First-principles data

Task: estimate the r2SCAN meta-GGA result for Mo5Si2 (space group P2).
Answer: computed band gap 0.00 eV

Task: estimate the r²SCAN+U result for AlFeAc2O6 (space group R-3) (remark: the crystal is unstable).
Answer: energy to give off O2 6.54 eV per molecule

Q: What does r²SCAN+U give for CoMgCuO3 (space group C2)?
A: The volume is 9.6 Å³/atom.

Task: estimate the r²SCAN+U+rVV10 result for KFe(HAsO4)(H2AsO4)2·H2O (space group Pc).
Answer: shear modulus 20 GPa and Young's modulus 51 GPa

Task: estimate the r2SCAN meta-GGA result for a ScYbNaS3(1 0 -1) slab (space group C2/m).
Answer: work function 3.04 eV

Task: estimate the r2SCAN meta-GGA result for HgTa2O6 (space group Pbcn).
Answer: computed band gap 3.45 eV

Task: estimate the r2SCAN meta-GGA result for Re2Ru3Os2Ir5 (space group Amm2).
Answer: bulk modulus 387 GPa

Task: estimate the GW (G₀W₀@r²SCAN) result for C2NF3 (space group P21/c).
Answer: computed band gap 12.74 eV

Task: estimate the r²SCAN+rVV10 result for TaRuO5 (space group P21/c).
Answer: formation energy -2.04 eV/atom

Q: What does HSE06 hybrid DFT give for Li2NbN2F (space group P-3m1)?
A: The computed least direct gap is 2.39 eV, the density is 4.34 g/cm³ and the energy above competing phases is 47 meV/atom.

Q: What does r²SCAN+rVV10 give for BiAu2AgO (space group P21/c)?
A: The volume is 18.3 Å³/atom.

Task: estimate the r²SCAN+rVV10 result for GaBiO2 (space group P21/c).
Answer: volume 17.0 Å³/atom

Task: estimate the HSE06 hybrid DFT result for RbAgNO3F (space group P-6m2).
Answer: computed least direct gap 3.67 eV

Q: What does r2SCAN meta-GGA give for Fe2CuGe (space group P63/mcm)?
A: The volume is 12.4 Å³/atom.

Task: estimate the r2SCAN meta-GGA result for an AlMn3Nb2(10-12) slab (space group P63/mmc).
Answer: work function 4.01 eV

Task: estimate the r2SCAN meta-GGA result for NbAu2BaS4 (space group I222).
Answer: formation energy -1.01 eV/atom